Calculated properties

1. NiRh5Zn4 (space group P4/mmm): r²SCAN magnetic moment 0.25 Bohr magnetons per atom